DFT results

At the r²SCAN+rVV10 level, Ag1 O7 Sb1 Se2 (Cmcm) shows a closest Se–O contact distance of 1.66 Å, a closest Sb–O contact distance of 1.93 Å and a closest Ag–O contact distance of 2.44 Å.
At the r²SCAN+rVV10 level, Ag1 C2 N3 (P3$_1$21) shows a closest C–N contact distance of 1.17 Å and a closest Ag–N contact distance of 2.06 Å.
At the r2SCAN level, Cu1 O3 Y1 (Pbcm) shows a closest Cu–O contact distance of 1.80 Å and a closest Y–O contact distance of 2.30 Å.
At the r²SCAN+rVV10 level, Ba12 Pd5 Rh1 (C2/m) shows a closest Ba–Rh contact distance of 3.04 Å and a closest Ba–Pd contact distance of 3.13 Å.
At the r²SCAN+rVV10 level, F1 O1 Se1 (P1) shows a closest Se–O contact distance of 1.66 Å and a closest Se–F contact distance of 1.78 Å.
At the r2SCAN level, C4 Mo1 Ti3 (R$\bar{3}$m) shows a closest Ti–C contact distance of 2.16 Å and a closest Mo–C contact distance of 2.17 Å.
According to r²SCAN+rVV10, Cd2 Hg2 Mg1 Se5 (I$\bar{4}$m2) has a closest Mg–Se contact distance of 2.57 Å, a closest Cd–Se contact distance of 2.64 Å and a closest Hg–Se contact distance of 2.66 Å.
At the r2SCAN level, sillenite-type Bi$_{12}$SiO$_{20}$ shows a closest Si–O contact distance of 1.65 Å and a closest Bi–O contact distance of 2.08 Å.
At the r2SCAN level, M'-YTaO$_4$ (P2/c) shows a closest Ta–O contact distance of 1.87 Å and a closest Y–O contact distance of 2.29 Å.
According to r2SCAN, NaCl-type MgSe has a closest Mg–Se contact distance of 2.74 Å.
At the r²SCAN+U level, Ca1 O4 Ti2 (Cmcm) shows a closest Ti–O contact distance of 1.96 Å and a closest Ca–O contact distance of 2.33 Å.
According to r²SCAN+rVV10, Al2 Se3 (P3m1) has a closest Al–Se contact distance of 2.33 Å.
At the r²SCAN+rVV10 level, Sb2 Se5 Sn1 (P1) shows a closest Sn–Se contact distance of 2.54 Å and a closest Sb–Se contact distance of 2.56 Å.
At the r2SCAN level, Ag1 Au2 F8 (P2$_1$/c) shows a closest Au–F contact distance of 1.91 Å and a closest Ag–F contact distance of 2.10 Å.
At the r2SCAN level, hexagonal InN shows a closest In–N contact distance of 2.16 Å.
According to r2SCAN, Cr1 O4 Sc1 (I4$_1$/amd) has a closest Cr–O contact distance of 1.69 Å and a closest Sc–O contact distance of 2.14 Å.
At the r2SCAN level, La1 Mg1 Pb1 Pr1 (F$\bar{4}$3m) shows a closest La–Mg contact distance of 3.42 Å, a closest La–Pb contact distance of 3.42 Å and a closest Pr–Mg contact distance of 3.42 Å.
At the r²SCAN+rVV10 level, Ag1 F7 Ru1 (P2$_1$/c) shows a closest Ru–F contact distance of 1.83 Å and a closest Ag–F contact distance of 2.02 Å.
According to r2SCAN, Ag2GeS3 (Cmc21) has a closest Ge–S contact distance of 2.18 Å and a closest Ag–S contact distance of 2.52 Å.
According to r2SCAN, Co1 In2 O6 Sn1 (R3) has a closest Sn–O contact distance of 2.04 Å, a closest Co–O contact distance of 2.06 Å and a closest In–O contact distance of 2.12 Å.
At the r²SCAN+rVV10 level, Cr1 Pt2 Se6 (C2/m) shows a closest Pt–Se contact distance of 2.50 Å and a closest Cr–Se contact distance of 2.52 Å.
According to r²SCAN+rVV10, C1 La2 (R$\bar{3}$m) has a closest La–C contact distance of 2.59 Å.
According to r²SCAN+rVV10, Ba3 S5 Ti1 (I4/mcm) has a closest Ti–S contact distance of 2.24 Å and a closest Ba–S contact distance of 3.09 Å.
According to r²SCAN+rVV10, Cr1 Rh1 Te4 (P2/m) has a closest Rh–Te contact distance of 2.65 Å and a closest Cr–Te contact distance of 2.70 Å.
According to r2SCAN, Ca1 O4 Ru1 (Pbcn) has a closest Ru–O contact distance of 1.79 Å and a closest Ca–O contact distance of 2.32 Å.
At the r²SCAN+rVV10 level, TlHgF6 (P-1) shows a closest Tl–F contact distance of 2.04 Å and a closest Hg–F contact distance of 2.07 Å.
At the r²SCAN+rVV10 level, Sm1 Te3 (Cmcm) shows a closest Te–Te contact distance of 3.07 Å and a closest Sm–Te contact distance of 3.21 Å.
At the r2SCAN level, Zr4CN3 (Pm-3m) shows a closest Zr–C contact distance of 2.31 Å and a closest Zr–N contact distance of 2.31 Å.
According to r2SCAN, Rh1 Sc1 Si1 (Pnma) has a closest Rh–Si contact distance of 2.43 Å and a closest Sc–Si contact distance of 2.81 Å.
According to r²SCAN+rVV10, Cu1 In1 Te2 (I$\bar{4}$2d) has a closest Cu–Te contact distance of 2.57 Å and a closest In–Te contact distance of 2.81 Å.
According to r²SCAN+rVV10, Br8 Ga2 In1 Pa1 (P2/m) has a closest Pa–Br contact distance of 2.69 Å, a closest Ga–Br contact distance of 2.75 Å and a closest In–Br contact distance of 3.13 Å.
According to r2SCAN, Ti$_2$GaC MAX phase has a closest Ti–C contact distance of 2.11 Å and a closest Ti–Ga contact distance of 2.82 Å.